SrPS₄ [P1̄, #2] by DFT (r2SCAN) (remark: doubtful) → electron band mass 2.11 mₑ
CsKSr₂STe₂ [Cm, #8] by BEEF-vdW → electron band mass 0.29 mₑ
HfZrN₂O [I4mm, #107] by DFT (PBEsol) (remark: doubtful) → electron band mass 0.32 mₑ
Hf₃PtS₈ [P2/m, #10] by DFT (r2SCAN) → electron band mass 0.71 mₑ